Computed values

r2SCAN + SOC gives MnRhGa (P63/mmc) an orbital contribution to the Mn magnetic moment with spins oriented along the c axis of 0.012 μB, an orbital contribution to the Ga magnetic moment with spins oriented along the c axis of 0.001 μB, an orbital magnetic moment of manganese with spins along the a axis of 0.014 μB and an orbital magnetic moment of gallium with spins along the a axis of 0.003 μB.

DFT-r2SCAN gives IrRhLaSb₂ (P4/nmm, No. 129) a V_zz(Ir) of -4.87 ×10²¹ V/m², an asymmetry parameter η of the Ir EFG tensor of 0.00, a magnitude of e²qQ/h at the Ir site of 96.1 MHz and a highest zero-field quadrupole resonance frequency of the Ir nuclei of 48.1 MHz.

HSE06 + SOC gives hole transport in HgCu₂SiSe₄ (I4̄2m, No. 121) a Seebeck coefficient (1e+18 cm⁻³ doping, 300 K) of 482 uV/K, a Seebeck coefficient (1e+19 cm⁻³ doping, 300 K) of 294 uV/K, a Seebeck coefficient (1e+20 cm⁻³ doping, 300 K) of 140 uV/K and a Seebeck coefficient (1e+21 cm⁻³ doping, 300 K) of 61 uV/K.

DFT-r2SCAN gives Zn₄AuCa₅ (P4/mmm, No. 123) a V_zz(Au) of -5.13 ×10²¹ V/m², an asymmetry parameter η of the Au EFG tensor of 0.00, a magnitude of e²qQ/h at the Au site of 67.9 MHz and a highest zero-field quadrupole resonance frequency of the Au nuclei of 33.9 MHz.

DFT-r2SCAN gives Au₆Ba₂GeSi (C2/m, No. 12) a magnitude of e²qQ/h at the Ge site of 3.25 MHz and a highest zero-field quadrupole resonance frequency of the Ge nuclei of 0.540 MHz.

DFT-r2SCAN predicts that Au-197 Moessbauer spectrometry of Au₄Pt₃Ca₂ (Fmmm, No. 69) has an Au Mössbauer ΔE_Q of -2.18 mm/s, a V_zz(Au) of -19.5 ×10²¹ V/m² and an asymmetry parameter η of the Au EFG tensor of 0.59.

HSE06 + SOC gives negative charge carriers (e⁻) in ScAg₂YO₄ (P3̄m1, No. 164) a Seebeck coefficient (1e+21 cm⁻³ doping, 900 K) of -98 uV/K.

DFT-r2SCAN predicts that Au-197 Moessbauer spectrometry of Sn₂ZnAuSr (I4̄m2, No. 119) has an Au Mössbauer ΔE_Q of -1.07 mm/s, a V_zz(Au) of -10.1 ×10²¹ V/m² and an asymmetry parameter η of the Au EFG tensor of 0.00.

r2SCAN+U predicts that IrNpSrO₆ (P3̄1c, No. 163) has a V_zz(Ir) of -26.8 ×10²¹ V/m² and an asymmetry parameter η of the Ir EFG tensor of 0.14.

DFT-r2SCAN gives Y2RhAu (P4/mmm) a magnitude of e²qQ/h at the Au site of 8.18 MHz and a highest zero-field quadrupole resonance frequency of the Au nuclei of 4.09 MHz.

DFT-r2SCAN predicts that PtTa₂C (R3̄m, No. 166) has a V_zz(Ta) of 1.68 ×10²¹ V/m², a magnitude of e²qQ/h at the Ta site of 129 MHz, a highest zero-field quadrupole resonance frequency of the Ta nuclei of 27.6 MHz, a V_zz(Pt) of -19.9 ×10²¹ V/m² and an asymmetry parameter η of the Pt EFG tensor of 0.00.

r2SCAN + SOC gives BaFe2P2 (I4/mmm) a magnetic anisotropy constant K of 0.079 MJ/m³ and a magnetocrystalline energy of 0.024 meV per magnetic atom.

r2SCAN+rVV10 with independent particles and G0W0's gap predicts that chalcopyrite InAgSe₂ (r2SCAN+rVV10 optimized structure) has an ε_∞ of 7.36. As measured, it has an electronic permittivity of 7.2 (298 K).

DFT-r2SCAN predicts that MnCaO₃ (Cmcm, No. 63) has a Curie-Weiss temperature θ_CW of -209 K.

r2SCAN with HSE06 band edges gives Nb substituting for Te (Nb_Te) in K₂TeO₃ (P3̄, No. 147) (under the most favorable growth conditions for the defect) a ΔE_f(q = +2) with the Fermi energy at the VBM of -0.56 eV, a ΔE_f(q = +1) with the Fermi energy at the VBM of -0.92 eV, a ΔE_f(q = 0) with the Fermi energy at the VBM of 2.90 eV and a ΔE_f(q = -1) with the Fermi energy at the VBM of 6.89 eV.

r2SCAN with hybrid band edges predicts that amorphous Al0.9Y0.1O0.91N0.39 on 4H-SiC (remark: a learned potential made the glass; this method failed a lab check: barrier for electrons) has a CBO (insulator minus the semiconductor) of 0.466 eV.